Computed values

Task: estimate the PBE result for TmIn [Pm-3m].
Answer: bulk modulus 58 GPa

Task: estimate the r2SCAN result for monoclinic Sm2ReMnB4 [P21/m, No. 11].
Answer: bulk modulus 147 GPa

Task: estimate the r2SCAN+rVV10 result for rhombohedral TlPbBr3 [R-3, No. 148].
Answer: bulk modulus 13 GPa

Q: What does r2SCAN give for tetragonal Cu2PO4 [I-42m, No. 121]?
A: The bulk modulus is 85 GPa.